First-principles data

crystal; symmetry; method; result
AgGaSe2 (silver gallium diselenide); Pmn2_1, orthorhombic; r2SCAN+rVV10; "Im ε_inter at ħω = 0.5 eV 2.3; Im ε_inter at ħω = 0.75 eV 1.3; Im ε_inter at ħω = 1 eV 2.0; Im ε_inter at ħω = 1.25 eV 3.0; Im ε_inter at ħω = 1.5 eV 3.9; Im ε_inter at ħω = 2 eV 4.7"
La3Au4Al7; C2/m; r2SCAN; "Im ε_inter at ħω = 3 eV 11; Im ε_inter at ħω = 5 eV 8.7"
Ca5Pd6Sn6; Im-3m, cubic; r2SCAN; "Im ε_inter at ħω = 0.5 eV 43; Im ε_inter at ħω = 0.75 eV 13; Im ε_inter at ħω = 1 eV 9.1; Im ε_inter at ħω = 1.25 eV 8.8; Im ε_inter at ħω = 1.5 eV 14; Im ε_inter at ħω = 2 eV 20"
Au3Zn5; C2/m, monoclinic; r2SCAN; "Im ε_inter at ħω = 3 eV 10; Im ε_inter at ħω = 5 eV 3.3"
Y6Cu5; Immm, orthorhombic; r2SCAN; "Im ε_inter at ħω = 0.5 eV 102; Im ε_inter at ħω = 0.75 eV 52; Im ε_inter at ħω = 1 eV 30; Im ε_inter at ħω = 1.25 eV 19; Im ε_inter at ħω = 1.5 eV 12; Im ε_inter at ħω = 2 eV 8.2"
Ca3Cu4Ga2; C2/m; r2SCAN; "Im ε_inter at ħω = 0.5 eV 81; Im ε_inter at ħω = 0.75 eV 65; Im ε_inter at ħω = 1 eV 40; Im ε_inter at ħω = 1.25 eV 25; Im ε_inter at ħω = 1.5 eV 16; Im ε_inter at ħω = 2 eV 10"
La4Au2O; Cmce, orthorhombic; r2SCAN; "Im ε_inter at ħω = 3 eV 5.2; Im ε_inter at ħω = 5 eV 5.6"
Ca5Ni3; I4/mcm, tetragonal; r2SCAN; "Im ε_inter at ħω = 3 eV 8.2; Im ε_inter at ħω = 5 eV 2.1"
Zr2SnSb2; P4/mbm, tetragonal; r2SCAN; "Im ε_inter at ħω = 0.5 eV 43; Im ε_inter at ħω = 0.75 eV 32; Im ε_inter at ħω = 1 eV 23; Im ε_inter at ħω = 1.25 eV 25; Im ε_inter at ħω = 1.5 eV 25; Im ε_inter at ħω = 2 eV 20"
LaIr2Ge2; P4/nmm, tetragonal; r2SCAN; "Im ε_inter at ħω = 3 eV 13; Im ε_inter at ħω = 5 eV 10"
La2Pd2GeSb; P-6m2; r2SCAN; "Im ε_inter at ħω = 0.5 eV 24; Im ε_inter at ħω = 0.75 eV 17; Im ε_inter at ħω = 1 eV 28; Im ε_inter at ħω = 1.25 eV 22; Im ε_inter at ħω = 1.5 eV 25; Im ε_inter at ħω = 2 eV 9.2"
EuPdTeO6; P312, trigonal; r2SCAN; "Im ε_inter at ħω = 3 eV 2.4; Im ε_inter at ħω = 5 eV 4.9"
Ca2Cu3ZnSn4; P-4m2; r2SCAN; "Im ε_inter at ħω = 3 eV 16; Im ε_inter at ħω = 5 eV 5.7"
Y6CuAg5; Immm; r2SCAN; "Im ε_inter at ħω = 3 eV 5.6; Im ε_inter at ħω = 5 eV 6.0"
SmPdP; P6_3/mmc, hexagonal; r2SCAN; "Im ε_inter at ħω = 3 eV 8.3; Im ε_inter at ħω = 5 eV 7.8"
La2PtGa7; P4mm, tetragonal; r2SCAN; "Im ε_inter at ħω = 0.5 eV 108; Im ε_inter at ħω = 0.75 eV 66; Im ε_inter at ħω = 1 eV 43; Im ε_inter at ħω = 1.25 eV 32; Im ε_inter at ħω = 1.5 eV 31; Im ε_inter at ħω = 2 eV 27"
Sc5Mg2Pd2Ag; P4/mbm, tetragonal; r2SCAN; "Im ε_inter at ħω = 0.5 eV 81; Im ε_inter at ħω = 0.75 eV 53; Im ε_inter at ħω = 1 eV 33; Im ε_inter at ħω = 1.25 eV 22; Im ε_inter at ħω = 1.5 eV 17; Im ε_inter at ħω = 2 eV 15"
Mg6RhIr; Pmm2, orthorhombic; r2SCAN; "Im ε_inter at ħω = 3 eV 11; Im ε_inter at ħω = 5 eV 4.2"
Mg2Rh2Ga3; C2/m; r2SCAN; "Im ε_inter at ħω = 3 eV 12; Im ε_inter at ħω = 5 eV 6.7"
Ta2MoRh; Fm-3m; r2SCAN; "Im ε_inter at ħω = 0.5 eV 35; Im ε_inter at ħω = 0.75 eV 20; Im ε_inter at ħω = 1 eV 18; Im ε_inter at ħω = 1.25 eV 20; Im ε_inter at ħω = 1.5 eV 29; Im ε_inter at ħω = 2 eV 28"
Mg8Rh2Ag; C2/m, monoclinic; r2SCAN; "Im ε_inter at ħω = 3 eV 10; Im ε_inter at ħω = 5 eV 3.6"
TiTa5C3; C2/m, monoclinic; r2SCAN; "Im ε_inter at ħω = 0.5 eV 44; Im ε_inter at ħω = 0.75 eV 31; Im ε_inter at ħω = 1 eV 24; Im ε_inter at ħω = 1.25 eV 19; Im ε_inter at ħω = 1.5 eV 18; Im ε_inter at ħω = 2 eV 19"
TiPt2Zn2; Cmmm, orthorhombic; r2SCAN; "Im ε_inter at ħω = 0.5 eV 25; Im ε_inter at ħω = 0.75 eV 37; Im ε_inter at ħω = 1 eV 28; Im ε_inter at ħω = 1.25 eV 27; Im ε_inter at ħω = 1.5 eV 26; Im ε_inter at ħω = 2 eV 15"
Nb2CoB2; P4/mbm, tetragonal; r2SCAN; "Im ε_inter at ħω = 0.5 eV 45; Im ε_inter at ħω = 0.75 eV 32; Im ε_inter at ħω = 1 eV 26; Im ε_inter at ħω = 1.25 eV 23; Im ε_inter at ħω = 1.5 eV 27; Im ε_inter at ħω = 2 eV 23"
MgTaIr2; Pmmm, orthorhombic; r2SCAN; "Im ε_inter at ħω = 0.5 eV 24; Im ε_inter at ħω = 0.75 eV 14; Im ε_inter at ħω = 1 eV 15; Im ε_inter at ħω = 1.25 eV 17; Im ε_inter at ħω = 1.5 eV 18; Im ε_inter at ħω = 2 eV 19"
MnCr2AsO8; Cmmm; r2SCAN+U; "Im ε_inter at ħω = 0.5 eV 5.6; Im ε_inter at ħω = 0.75 eV 4.5; Im ε_inter at ħω = 1 eV 3.6; Im ε_inter at ħω = 1.25 eV 1.7; Im ε_inter at ħω = 1.5 eV 1.0; Im ε_inter at ħω = 2 eV 0.68"
Sc2NiRh; P4/mmm, tetragonal; r2SCAN; "Im ε_inter at ħω = 0.5 eV 56; Im ε_inter at ħω = 0.75 eV 35; Im ε_inter at ħω = 1 eV 20; Im ε_inter at ħω = 1.25 eV 12; Im ε_inter at ħω = 1.5 eV 10; Im ε_inter at ħω = 2 eV 7.9"
Tm6Cu16Al7; Fm-3m, cubic; r2SCAN; "Im ε_inter at ħω = 3 eV 9.8; Im ε_inter at ħω = 5 eV 7.2"
ScCuSi; P63mc; r2SCAN; "Im ε_inter at ħω = 3 eV 12; Im ε_inter at ħω = 5 eV 10"
Ni6Ge2Si; P-62m, hexagonal; r2SCAN; "Im ε_inter at ħω = 0.5 eV 24; Im ε_inter at ħω = 0.75 eV 26; Im ε_inter at ħω = 1 eV 26; Im ε_inter at ħω = 1.25 eV 29; Im ε_inter at ħω = 1.5 eV 30; Im ε_inter at ħω = 2 eV 26"
Mg2Al7; P-31m, trigonal; r2SCAN; "Im ε_inter at ħω = 0.5 eV 136; Im ε_inter at ħω = 0.75 eV 92; Im ε_inter at ħω = 1 eV 57; Im ε_inter at ħω = 1.25 eV 44; Im ε_inter at ħω = 1.5 eV 35; Im ε_inter at ħω = 2 eV 22"
Pd6Zn5In; Cmmm, orthorhombic; r2SCAN; "Im ε_inter at ħω = 0.5 eV 24; Im ε_inter at ħω = 0.75 eV 21; Im ε_inter at ħω = 1 eV 19; Im ε_inter at ħω = 1.25 eV 13; Im ε_inter at ħω = 1.5 eV 10; Im ε_inter at ħω = 2 eV 8.2"